Relaxed structures from a DFT study of the Zn vacancy at the threading mixed (a+c) dislocation in ZnO (P63mc)

They can include metastable forms and reference structures, such as a clean host or a free molecule. Learned potentials proposed many of the starting structures, and made any amorphous part.

The defect in the dipole's cell (O336Zn335, charge -2), relaxed in r2SCAN:
671
Lattice="19.4025 -19.5811 2.2742 19.1206 19.5811 -3.3933 0 0 10.4225" pbc="T T T"
O 17.108 12.099 -2.002
O 23.562 12.123 -1.966
O 15.607 14.981 -1.971
O 21.913 9.298 -1.936
O 20.353 12.104 -1.911
Zn 28.455 7.414 -1.768
O 18.892 14.917 -1.82
O 22.133 14.929 -1.802
Zn 26.766 10.222 -1.592
Zn 13.819 10.282 -1.648
O 17.653 17.728 -1.632
O 20.864 17.72 -1.606
Zn 15.421 7.35 -1.493
Zn 15.461 13.076 -1.465
Zn 27.015 4.724 -1.366
Zn 25.22 7.466 -1.396
Zn 17.03 10.209 -1.411
Zn 23.543 10.251 -1.364
Zn 25.195 13.05 -1.381
Zn 18.716 7.416 -1.288
Zn 21.99 7.451 -1.257
Zn 20.296 10.227 -1.309
Zn 18.714 13.022 -1.292
Zn 21.967 13.04 -1.265
Zn 17.235 15.836 -1.199
Zn 20.555 4.667 -1.081
Zn 23.81 4.677 -1.125
Zn 20.506 15.831 -1.123
Zn 35.671 0.934 -1.044
Zn 32.465 1.292 -0.983
Zn 28.944 2.089 -1.046
O 32.717 4.849 -1.006
Zn 25.785 1.932 -0.895
Zn 19.252 18.63 -0.91
Zn 19.376 1.911 -0.796
Zn 22.584 1.911 -0.811
Zn 27.709 -0.801 -0.556
Zn 34.314 3.842 -0.599
Zn 21.348 -0.88 -0.464
Zn 24.54 -0.871 -0.502
O 8.444 1.942 -0.495
O 11.651 1.886 -0.505
O 7.198 4.701 -0.271
O 31.731 -4.437 -0.151
Zn 26.643 -3.645 -0.168
Zn 13.012 0.562 -0.185
O 10.541 4.619 -0.102
O 9.014 7.465 -0.064
Zn 3.618 0.925 0.03
Zn 6.83 0.939 0.028
Zn 10.021 0.883 0.024
Zn 30.005 -3.374 0.088
O 10.69 10.294 0.076
Zn 28.416 -6.379 0.167
Zn 17.047 -3.735 0.169
O 30.031 4.713 0.214
O 12.302 7.371 0.19
O 28.279 7.53 0.193
Zn 5.55 3.738 0.253
Zn 8.815 3.718 0.327
O 13.877 10.277 0.348
O 13.956 4.399 0.379
Zn 7.341 6.54 0.45
O 26.674 10.3 0.375
Zn 31.623 -6.324 0.471
Zn 12.121 3.575 0.541
O 15.48 7.348 0.507
O 15.518 13.091 0.527
O 33.867 -1.745 0.621
O 26.883 4.701 0.601
Zn 10.585 6.467 0.625
Zn 29.968 6.564 0.57
O 25.154 7.48 0.573
O 17.068 10.218 0.579
O 23.501 10.281 0.61
O 25.129 13.118 0.592
Zn 15.589 -6.577 0.691
O 12.34 -4.726 0.652
O 18.737 7.399 0.699
O 21.975 7.441 0.721
O 20.297 10.239 0.672
O 18.732 13.049 0.692
O 21.943 13.08 0.713
O 10.741 -7.487 0.815
Zn 33.318 -3.629 0.84
O 30.782 -1.485 0.849
O 17.264 4.548 0.802
Zn 12.231 9.273 0.812
Zn 28.35 9.357 0.82
O 17.271 15.877 0.793
O 35.698 1.015 0.945
O 29.034 1.919 0.918
O 20.559 4.62 0.905
O 23.783 4.637 0.851
O 20.497 15.879 0.862
O 32.449 1.236 1.002
Zn 13.827 6.324 0.96
Zn 13.812 12.178 0.969
Zn 14.049 -3.951 1.058
O 25.831 1.843 1.087
Zn 28.571 3.839 1.097
Zn 26.83 6.578 1.108
Zn 15.41 9.256 1.09
O 19.234 18.684 1.07
O 7.599 -7.482 1.212
Zn 12.422 -6.598 1.232
O 9.297 -4.683 1.234
O 16.177 1.726 1.214
O 19.393 1.833 1.191
O 22.609 1.844 1.172
Zn 25.148 9.342 1.152
Zn 17.077 12.098 1.217
Zn 15.564 14.943 1.232
Zn 17.093 6.472 1.277
Zn 23.62 6.529 1.342
Zn 18.672 9.294 1.271
Zn 21.93 9.32 1.296
Zn 20.343 12.102 1.318
Zn 23.575 12.126 1.271
Zn 10.827 -9.354 1.414
O 27.784 -0.938 1.43
Zn 35.471 -0.907 1.358
Zn 15.594 3.632 1.384
O 34.371 3.902 1.372
Zn 20.374 6.522 1.398
Zn 18.868 14.891 1.401
Zn 22.117 14.908 1.429
O 6.2 -4.638 1.494
O 11.338 -1.943 1.544
O 21.365 -0.959 1.519
O 24.577 -0.956 1.478
Zn 32.396 -0.704 1.501
Zn 25.438 3.74 1.503
O 14.944 -1.347 1.59
O 18.143 -1.01 1.585
Zn 18.926 3.731 1.579
Zn 22.205 3.738 1.601
Zn 17.619 17.672 1.591
Zn 20.834 17.682 1.622
Zn 9.254 -6.577 1.724
O 8.164 -1.818 1.681
Zn 34.125 1.979 1.691
Zn 10.947 -3.835 1.784
O 23.366 -3.751 1.8
O 26.633 -3.757 1.829
O 4.957 -1.831 1.766
O 12.969 0.59 1.769
Zn 27.531 1.011 1.788
Zn 30.789 1.996 1.808
O 20.147 -3.754 1.883
Zn 21.026 0.952 1.921
Zn 24.259 0.96 1.874
O 20.074 -14.898 2.014
O 23.317 -14.888 1.96
O 21.901 -6.546 2.049
O 25.144 -6.539 2.029
Zn 17.84 0.915 1.954
O 3.646 0.966 2.013
O 6.86 0.988 2.009
O 10.04 0.956 1.997
O 21.864 -12.121 2.11
O 25.121 -12.107 2.094
O 23.553 -9.329 2.113
O 16.978 -3.864 2.13
O 29.956 -3.823 2.107
Zn 7.82 -3.712 2.112
Zn 14.855 0.648 2.139
O 16.871 -14.846 2.183
O 20.32 -9.346 2.21
O 26.816 -9.323 2.159
O 18.692 -6.584 2.239
O 28.408 -6.536 2.152
Zn 4.624 -3.722 2.247
Zn 22.998 -1.844 2.23
Zn 26.215 -1.832 2.193
Zn 29.412 -1.831 2.176
O 5.579 3.783 2.238
Zn 19.794 -18.679 2.318
O 18.64 -12.102 2.253
Zn 19.792 -1.851 2.297
O 8.859 3.782 2.318
Zn 16.605 -1.956 2.399
Zn 13.069 -1.469 2.369
Zn 9.828 -0.973 2.37
Zn 6.577 -0.918 2.447
Zn 32.836 4.659 2.389
O 7.367 6.575 2.434
Zn 21.705 -15.873 2.534
O 17.095 -9.323 2.476
O 31.696 -6.39 2.473
Zn 21.785 -4.642 2.545
Zn 25.007 -4.619 2.516
Zn 3.346 -0.933 2.482
O 12.201 3.676 2.546
Zn 18.471 -15.892 2.621
O 15.415 -12.074 2.582
Zn 28.264 -4.605 2.637
O 10.627 6.499 2.614
O 29.814 6.609 2.559
Zn 23.498 -13.06 2.681
Zn 25.181 -10.242 2.748
Zn 23.536 -7.442 2.693
Zn 26.768 -7.425 2.737
O 15.491 -6.52 2.655
Zn 18.642 -4.688 2.726
Zn 11.726 1.74 2.713
Zn 2.027 1.858 2.721
Zn 5.252 1.885 2.713
Zn 8.475 1.874 2.736
Zn 20.268 -13.083 2.752
Zn 21.959 -10.272 2.776
Zn 20.346 -7.477 2.803
O 31.351 3.572 2.829
O 12.273 9.27 2.81
O 28.253 9.341 2.792
Zn 18.75 -10.274 2.948
Zn 28.429 -10.232 2.854
O 13.905 -9.267 2.883
Zn 30.03 -7.365 2.928
O 13.847 -3.647 2.904
O 33.413 -3.609 2.851
Zn 17.068 -13.06 2.96
Zn 31.6 -4.444 3.037
Zn 7.208 4.673 2.951
O 13.88 6.321 2.965
O 13.865 12.17 2.971
O 12.263 -11.974 3.062
Zn 17.158 -7.471 3.091
O 28.307 3.643 3.077
Zn 10.52 4.578 3.108
O 26.718 6.502 3.085
O 15.449 9.236 3.087
O 25.09 9.312 3.124
O 12.328 -6.481 3.199
Zn 15.512 -4.639 3.212
Zn 29.903 4.795 3.196
Zn 8.99 7.465 3.154
O 17.109 12.096 3.209
O 23.558 12.127 3.245
O 15.61 14.973 3.236
Zn 13.86 -13.099 3.344
Zn 15.553 -10.264 3.276
O 35.459 -0.862 3.337
O 17.121 6.432 3.268
O 23.552 6.482 3.318
O 18.685 9.274 3.256
O 21.908 9.299 3.274
Zn 10.648 10.319 3.287
O 20.352 12.104 3.3
O 10.717 -9.244 3.376
O 15.651 3.554 3.391
O 20.356 6.48 3.38
Zn 12.236 7.37 3.398
O 18.893 14.913 3.39
O 22.132 14.93 3.409
O 32.391 -0.654 3.452
O 25.299 3.654 3.473
Zn 28.363 7.51 3.49
Zn 14.004 -7.449 3.557
O 30.494 1.164 3.627
O 18.92 3.664 3.57
O 22.14 3.666 3.583
Zn 13.842 4.402 3.559
Zn 13.818 10.276 3.566
Zn 26.738 10.257 3.622
O 17.648 17.717 3.577
O 20.861 17.719 3.606
O 9.157 -6.48 3.69
O 10.804 -3.686 3.749
O 34.164 2.07 3.67
Zn 15.418 7.348 3.719
Zn 15.464 13.068 3.748
Zn 12.402 -10.191 3.758
Zn 33.809 -1.867 3.817
O 27.333 0.886 3.756
Zn 25.186 7.472 3.805
Zn 17.029 10.207 3.801
Zn 23.532 10.256 3.848
Zn 25.185 13.063 3.831
Zn 12.511 -4.659 3.902
O 17.79 0.843 3.932
O 20.958 0.872 3.9
O 24.142 0.86 3.852
Zn 26.928 4.715 3.901
Zn 18.71 7.417 3.923
Zn 20.291 10.228 3.903
Zn 18.715 13.02 3.92
Zn 21.963 13.042 3.947
Zn 17.226 4.606 4.01
Zn 21.976 7.454 3.955
Zn 17.238 15.827 4.016
Zn 10.836 -7.432 4.061
O 7.73 -3.623 4.084
O 29.264 -1.952 4.135
O 14.773 0.596 4.1
Zn 32.442 1.275 4.118
Zn 20.54 4.666 4.132
Zn 23.765 4.681 4.09
Zn 20.505 15.83 4.089
O 4.574 -3.657 4.225
O 22.924 -1.923 4.208
O 26.112 -1.941 4.17
Zn 35.674 0.918 4.172
Zn 28.886 2.083 4.164
O 19.818 -18.628 4.304
O 19.729 -1.925 4.275
O 12.976 -1.319 4.334
Zn 25.764 1.914 4.311
Zn 19.246 18.628 4.301
O 16.599 -2.083 4.377
O 9.737 -0.876 4.358
O 6.511 -0.842 4.428
Zn 30.645 -0.624 4.405
Zn 16.162 1.863 4.424
Zn 19.373 1.909 4.414
Zn 22.577 1.904 4.398
O 32.987 4.918 4.426
O 21.727 -15.826 4.515
Zn 7.641 -7.462 4.452
Zn 9.329 -4.707 4.482
O 21.721 -4.688 4.521
O 24.966 -4.673 4.501
O 3.307 -0.874 4.463
O 18.495 -15.826 4.598
O 28.265 -4.639 4.639
Zn 27.691 -0.838 4.638
Zn 34.531 3.763 4.617
O 20.27 -13.038 4.727
O 23.511 -13.024 4.66
O 25.193 -10.226 4.73
O 23.516 -7.455 4.671
O 26.786 -7.431 4.727
Zn 6.196 -4.657 4.732
O 18.548 -4.742 4.693
Zn 21.347 -0.884 4.745
Zn 24.545 -0.888 4.706
O 2.004 1.907 4.7
O 5.222 1.939 4.694
O 8.444 1.942 4.716
O 11.65 1.887 4.706
O 21.947 -10.252 4.75
O 28.46 -10.223 4.845
O 20.295 -7.484 4.773
Zn 11.257 -2.064 4.785
Zn 14.908 -1.28 4.821
Zn 18.128 -0.901 4.808
O 17.057 -13 4.927
O 18.717 -10.25 4.918
O 30.079 -7.376 4.934
Zn 8.125 -1.869 4.911
O 7.204 4.704 4.939
Zn 18.212 -17.729 5.045
Zn 23.352 -3.682 5.03
Zn 4.926 -1.867 4.995
Zn 13.01 0.562 5.026
O 17.08 -7.492 5.058
O 31.716 -4.446 5.066
Zn 20.156 -3.672 5.115
Zn 26.592 -3.661 5.064
O 10.543 4.622 5.11
O 9.018 7.472 5.148
Zn 20.12 -14.935 5.242
Zn 23.346 -14.918 5.189
O 15.497 -10.241 5.241
O 15.359 -4.75 5.165
Zn 29.875 -3.602 5.208
Zn 3.622 0.921 5.241
Zn 6.832 0.937 5.239
Zn 10.021 0.883 5.235
O 29.795 4.865 5.169
O 13.827 -13.017 5.32
Zn 21.897 -12.127 5.345
Zn 25.128 -12.106 5.325
Zn 23.567 -9.302 5.347
Zn 21.918 -6.493 5.285
Zn 25.138 -6.484 5.257
Zn 31.524 4.009 5.262
O 10.691 10.309 5.284
Zn 16.929 -14.909 5.379
Zn 20.363 -9.326 5.45
Zn 26.805 -9.288 5.391
Zn 28.377 -6.447 5.404
Zn 17.045 -3.733 5.38
O 12.302 7.378 5.402
O 28.286 7.558 5.448
Zn 18.704 -12.129 5.499
O 13.902 -7.486 5.522
Zn 18.741 -6.532 5.48
Zn 5.559 3.737 5.464
Zn 8.818 3.718 5.538
O 13.956 4.403 5.591
O 13.872 10.291 5.562
O 26.668 10.309 5.59
O 12.315 -10.217 5.722
Zn 17.169 -9.346 5.709
Zn 31.623 -6.345 5.683
Zn 7.346 6.542 5.662
O 15.478 7.354 5.719
O 15.513 13.101 5.738
Zn 15.509 -12.136 5.771
O 33.839 -1.764 5.816
Zn 12.121 3.576 5.753
Zn 10.586 6.47 5.837
O 25.145 7.485 5.773
O 17.065 10.223 5.79
O 23.498 10.283 5.822
O 25.126 13.122 5.805
Zn 15.589 -6.572 5.901
O 12.343 -4.716 5.864
O 26.92 4.697 5.859
Zn 29.978 6.642 5.886
O 18.735 7.402 5.911
O 21.973 7.445 5.933
O 20.294 10.241 5.884
O 18.728 13.051 5.904
O 21.941 13.081 5.925
O 10.738 -7.468 6.025
O 17.262 4.551 6.014
Zn 12.229 9.281 6.025
O 17.269 15.881 6.007
Zn 14.007 -9.342 6.14
Zn 33.329 -3.66 6.055
O 32.575 1.271 6.088
O 28.961 2.01 6.121
O 20.555 4.623 6.118
O 23.776 4.648 6.065
Zn 28.348 9.397 6.055
O 20.495 15.881 6.074
O 35.725 0.992 6.156
Zn 13.826 6.328 6.172
Zn 13.802 12.197 6.182
Zn 12.391 -12.089 6.299
Zn 14.051 -3.938 6.27
O 30.613 -0.611 6.333
O 25.791 1.855 6.289
Zn 26.814 6.587 6.314
Zn 15.405 9.264 6.301
O 19.236 18.688 6.28
O 7.59 -7.458 6.419
Zn 12.423 -6.588 6.441
O 9.295 -4.674 6.445
O 16.174 1.727 6.426
O 19.387 1.836 6.401
O 22.595 1.85 6.382
Zn 25.144 9.344 6.367
Zn 17.071 12.103 6.429
Zn 28.661 3.928 6.481
Zn 17.09 6.475 6.489
Zn 18.669 9.297 6.483
Zn 21.927 9.324 6.51
Zn 20.34 12.104 6.531
Zn 23.572 12.128 6.484
Zn 15.557 14.952 6.452
Zn 10.811 -9.334 6.613
O 27.68 -0.895 6.593
Zn 35.467 -0.922 6.566
Zn 15.592 3.634 6.596
O 34.528 3.845 6.584
Zn 20.372 6.526 6.611
Zn 23.617 6.539 6.563
Zn 18.865 14.893 6.614
Zn 22.115 14.909 6.641
O 6.197 -4.629 6.705
O 21.358 -0.956 6.729
O 24.556 -0.955 6.686
Zn 32.493 -0.656 6.706
Zn 25.432 3.749 6.701
O 11.337 -1.939 6.755
O 14.94 -1.35 6.799
O 18.139 -1.009 6.797
Zn 18.924 3.733 6.792
Zn 22.201 3.743 6.815
Zn 17.622 17.678 6.805
Zn 20.834 17.685 6.833
Zn 9.249 -6.566 6.936
O 8.163 -1.814 6.892
Zn 30.743 1.578 6.9
Zn 34.155 1.962 6.939
O 18.196 -17.675 7.023
Zn 10.946 -3.83 6.996
O 23.372 -3.751 7.015
O 4.954 -1.827 6.978
O 12.969 0.592 6.981
Zn 27.491 1.036 6.974
O 20.152 -3.75 7.095
O 26.649 -3.736 7.059
Zn 21.018 0.953 7.132
Zn 24.239 0.959 7.085
O 20.113 -14.893 7.216
O 23.333 -14.884 7.169
O 25.154 -6.531 7.239
O 29.988 -3.682 7.203
Zn 17.836 0.916 7.166
O 3.65 0.966 7.224
O 6.861 0.99 7.22
O 10.04 0.959 7.208
O 31.364 3.639 7.171
O 16.96 -14.831 7.348
O 21.88 -12.116 7.32
O 25.131 -12.097 7.308
O 23.562 -9.323 7.325
O 21.909 -6.543 7.261
O 16.979 -3.863 7.341
Zn 7.817 -3.707 7.324
Zn 29.369 -1.724 7.263
Zn 14.854 0.648 7.349
O 20.334 -9.339 7.421
O 26.828 -9.298 7.377
O 18.703 -6.573 7.448
O 28.426 -6.465 7.389
Zn 22.986 -1.846 7.441
Zn 26.192 -1.819 7.435
Zn 19.801 -18.686 7.531
O 18.671 -12.094 7.468
Zn 4.62 -3.717 7.459
Zn 19.788 -1.849 7.509
O 5.587 3.784 7.45
O 8.861 3.783 7.529
Zn 33.008 4.683 7.51
Zn 16.602 -1.955 7.611
Zn 13.066 -1.464 7.581
Zn 9.826 -0.97 7.582
O 7.372 6.578 7.646
Zn 21.729 -15.877 7.744
O 15.501 -12.006 7.737
O 17.122 -9.299 7.677
O 31.685 -6.352 7.684
Zn 25.021 -4.614 7.729
Zn 3.342 -0.932 7.693
Zn 6.574 -0.916 7.659
Zn 18.53 -15.896 7.822
Zn 21.788 -4.641 7.758
O 12.203 3.677 7.758
O 29.93 6.426 7.84
O 10.629 6.502 7.826
Zn 23.51 -13.057 7.892
Zn 23.546 -7.436 7.905
O 15.494 -6.519 7.866
Zn 18.647 -4.681 7.937
Zn 28.329 -4.51 7.88
Zn 11.726 1.742 7.925
Zn 2.033 1.858 7.932
Zn 5.253 1.886 7.924
Zn 8.475 1.876 7.947
Zn 20.29 -13.083 7.965
Zn 21.97 -10.268 7.986
Zn 25.193 -10.231 7.961
Zn 20.353 -7.472 8.014
Zn 26.788 -7.393 7.954
O 12.274 9.274 8.021
O 28.284 9.287 8.018
Zn 28.433 -10.225 8.068
O 13.917 -9.271 8.105
Zn 30.032 -7.354 8.144
O 13.848 -3.647 8.119
O 33.413 -3.591 8.06
Zn 17.1 -13.058 8.163
Zn 18.763 -10.266 8.155
Zn 31.587 -4.407 8.249
Zn 7.213 4.677 8.164
O 13.882 6.322 8.176
O 13.865 12.175 8.179
O 12.267 -11.989 8.264
Zn 17.17 -7.453 8.302
Zn 10.522 4.581 8.319
O 26.741 6.511 8.28
O 15.45 9.237 8.297
O 25.1 9.305 8.336
O 12.33 -6.481 8.409
Zn 15.513 -4.638 8.423
O 28.552 3.756 8.417
Zn 8.993 7.473 8.365
Zn 15.594 -10.22 8.498
O 35.471 -0.852 8.542
O 17.125 6.433 8.479
O 23.574 6.484 8.537
O 18.688 9.275 8.467
Zn 10.65 10.329 8.502
Zn 13.984 -12.896 8.572
O 10.717 -9.241 8.579
O 15.655 3.556 8.603
O 20.365 6.481 8.592
Zn 12.238 7.373 8.609
O 32.458 -0.604 8.658
O 25.362 3.671 8.674
Zn 14.006 -7.445 8.768
O 18.93 3.667 8.783
O 22.166 3.676 8.797
Zn 13.845 4.403 8.771
Zn 30.455 4.573 8.751
O 9.158 -6.48 8.903
O 30.592 1.252 8.859
O 34.141 2.079 8.923
Zn 12.398 -10.188 8.96
O 10.805 -3.685 8.961
O 27.371 0.936 8.963
Zn 12.512 -4.658 9.113
Zn 33.826 -1.857 9.058
O 17.793 0.844 9.144
O 20.966 0.878 9.113
O 24.16 0.881 9.067
O 29.191 -1.859 9.189
Zn 17.232 4.606 9.221
Zn 10.839 -7.43 9.273
O 7.73 -3.622 9.296
O 14.775 0.595 9.31
O 4.572 -3.655 9.437
O 22.928 -1.915 9.42
O 26.12 -1.905 9.41
O 19.83 -18.634 9.514
O 19.732 -1.922 9.487
O 12.976 -1.318 9.546
Zn 30.665 -0.639 9.509
O 16.6 -2.083 9.589
O 9.737 -0.875 9.569
O 6.51 -0.841 9.64
Zn 16.163 1.863 9.635
O 21.746 -15.828 9.726
Zn 7.638 -7.451 9.669
Zn 9.33 -4.704 9.693
O 21.733 -4.681 9.733
O 24.997 -4.655 9.712
O 3.306 -0.871 9.674
O 18.538 -15.829 9.802
O 20.285 -13.037 9.942
O 23.521 -13.019 9.872
O 25.205 -10.211 9.942
O 23.53 -7.443 9.883
O 26.814 -7.395 9.94
Zn 6.194 -4.652 9.945
O 18.553 -4.739 9.905
O 28.376 -4.542 9.874
O 2 1.91 9.912
O 5.22 1.94 9.905
O 21.955 -10.245 9.962
O 20.301 -7.478 9.985
Zn 11.257 -2.063 9.996
Zn 14.908 -1.281 10.034
Zn 18.128 -0.901 10.02
O 17.074 -12.998 10.136
O 18.725 -10.243 10.127
O 28.465 -10.216 10.057
O 30.091 -7.371 10.142
Zn 8.125 -1.867 10.122
Zn 18.223 -17.728 10.248
Zn 23.37 -3.676 10.237
Zn 4.925 -1.864 10.207
O 17.085 -7.488 10.269
Zn 20.163 -3.671 10.327
Zn 23.358 -14.913 10.403
O 15.362 -4.755 10.376
Zn 20.15 -14.933 10.462
O 13.888 -12.954 10.513
Zn 25.136 -12.093 10.535
O 15.517 -10.239 10.463
Zn 21.926 -6.487 10.496
Zn 25.153 -6.468 10.47
Zn 17.014 -14.897 10.642
Zn 21.909 -12.12 10.558
Zn 23.575 -9.292 10.557
Zn 26.819 -9.259 10.596
Zn 18.721 -12.12 10.705
Zn 20.371 -9.32 10.661
O 13.902 -7.492 10.731
Zn 18.746 -6.529 10.694
O 12.316 -10.24 10.921
Zn 17.185 -9.336 10.932
Zn 15.558 -12.121 11.042
Zn 14.004 -9.352 11.341
Zn 12.433 -12.11 11.53
O 18.19 -17.668 12.228
